Calculated properties

Crystal, Space group, Case, Functional, Remark, Result
La2Ag3InAl4, P-4m2, -, HSE06 hybrid DFT, -, density of states within about 0.4 eV of the Fermi energy 0.378 states/eV per atom
BaCu8P4, P-1, "(100) surface, 10.1 Å film", DFT-LDA, -, density of states within about 0.2 eV of the Fermi energy 0.367 states/eV per atom
Mn₃Co, -, "(0001)-oriented film, t ≈ 8 Å, outermost Co atoms replaced with Ni", v2-sregTM, -, vacuum work function 5.20 eV
MgCdSSe, P3m1, "neutral H interstitial, 48-atom simulation cell", r2SCAN meta-GGA, -, displacement d_max of the most displaced host atom 0.517 angstrom
Na₂AgPO₄, I4̄2m, "neutral Na on the Ag site, 32-atom cell, chemical potentials of the pure elements", PET-OMat-S (machine-learned potential), -, energy of formation -2.80 eV
Zn₁₃Al₂, R3̄m, -, HSE06 hybrid DFT, -, density of states within about 0.4 eV of the Fermi energy 0.255 states/eV per atom
beta′-MoO₃, P2₁/c, "Ge-for-Mo substitution (site 2 of 2), substituted fraction x = 1/8", GGA-PBEsol, "doubtful: the moment doesn't fit the electron count, so bands are partly filled on this k-mesh", total spin moment ms of the cell 1.778 μ_B; maximum spin magnetic moment on a single atom 0.475 μ_B
AsNbO₄, Pc, "Cl-for-O substitution (site 3 of 4), substituted fraction x = 1/16", PBEsol+SOC, -, total spin moment ms of the cell 0.998 μ_B; maximum spin magnetic moment on a single atom 0.603 μ_B; largest absolute orbital contribution to an atom's magnetic moment 0.040 μ_B
LiCu₂Si, Fm3̄m, -, HSE06 hybrid DFT, doubtful: it includes the strain energy of another functional's geometry, E_f -0.23 eV atom⁻¹
Ti₂TaNb₃(001) surface, P1̄, thickness t = 13.8 Å, GGA-PBEsol, -, surface energy σ 2.30 J m-2
Mo₃InS₃(0001) surface, P6₃/m, thickness t = 4.4 Å, GGA-PBEsol, -, surface energy σ 0.99 J m-2
Co4Ni, Immm, "(001) surface, 12.2 Å film", r2SCAN meta-GGA, -, density of states within about 0.2 eV of the Fermi energy 0.906 states/eV per atom; spin polarisation near the Fermi level -68.45 %; maximum spin magnetic moment on a single atom 1.963 μ_B
Sr₂Ag₂AsSb, Amm2, -, r2SCAN meta-GGA, -, cell volume per atom 26.8 Å³ per atom
HfTiPt₂Se₈, C2, "free-standing 2D crystal, number of layers: 2", HSE06+D3(BJ), "doubtful: the cells may differ in a second way, such as a distortion that only some of them made, so their differences needn't come from the stated change", valence band maximum below the vacuum level 5.91 eV
Sr4SnPbS6, C2, -, SevenNet-l3i5 (machine-learned potential), -, isotropic aggregate VS 2.433 km s⁻¹; Debye characteristic temperature from elastic data 267.3 K
M'-type YTaO₄, -, "Ir-for-Ta substitution, substituted fraction x = 1/4", DFT-LDA, -, total spin moment ms of the cell 2 μ_B; maximum spin magnetic moment on a single atom 1.019 μ_B
FePd3Cu, Cmcm, -, EAM (force field), -, cell volume per atom 13.7 Å³ per atom
TaCo₂B₄(010) surface, Immm, thickness t = 7.8 Å, BEEF-vdW, -, vacuum work function 5.20 eV
LiSr2RuO6, I4/m, "(100) surface, 10.9 Å film", r2SCAN+rVV10, -, density of states within about 0.2 eV of the Fermi energy 0.330 states/eV per atom; spin polarisation near the Fermi level 99.98 %; maximum spin magnetic moment on a single atom 1.087 μ_B
TaTe3, P21/m, -, r2SCAN+D3(BJ), -, average spacing between adjacent layers 8.882 angstrom
TiMoN₂(101̄0) surface, P3̄m1, thickness t = 4.9 Å, GGA-PBEsol, -, surface energy σ 2.14 J m-2
NiAgCu₂, I4/mmm, "neutral Cu on the Ag site, 32-atom simulation cell", GGA-PBEsol, -, density of states within about 0.4 eV of the Fermi energy 0.662 states/eV per atom
SrV₂O₅, P2₁/m, "neutral missing O atom (next to 1 V), 32-atom simulation cell", r2SCAN+D3(BJ)-ATM, -, total spin moment ms of the cell 2 μ_B; maximum spin magnetic moment on a single atom 1.856 μ_B
Pd₇ZnSb₂As₂, C2/m, -, GGA-PBEsol, -, density of states within about 0.4 eV of the Fermi energy 0.460 states/eV per atom